Task: estimate the r2SCAN+rVV10 result for Hf₀.₅Zr₀.₅O₂ with the monoclinic P21/c structure, Ga acceptors on 12.5% of the cation sublattice, O-site vacancies (3.12%) providing charge compensation (clamped to the polar phase's (111) plane at 0% biaxial strain, in its own lowest orientation, one quasi-random Hf14Zr14Ga4O62 cell) (remark: the monoclinic phase is strongly distorted).
Answer: half the trace of the in-plane stress tensor (tensile positive) 4.3 GPa